r²SCAN+rVV10 gives the reaction [C4H7O2]* + Hf(NMe2)4 → NMe2* + [C4H7O2]Hf(NMe2)3 (Hf(NMe2)4 = tetrakis(dimethylamido)hafnium) at a full inhibitor layer of butanoic acid (bound by nPrCOOH + OH* → C4H7O2* + H2O; 3.4 per nm²) on amorphous SiO2 with 4.1 OH per nm² (1.45 nm² cell) (remark: an unconfirmed saddle; one patch of a glass that a learned potential made; the slab has a lower form) a Bader charge on the reacting Si atom in the transition state of 3.33 e, a Bader charge on the reacting O atom in the transition state of -1.46 e, a Bader charge on the reacting Hf atom in the transition state of 2.49 e and a Bader charge on the reacting N atom in the transition state of -1.22 e.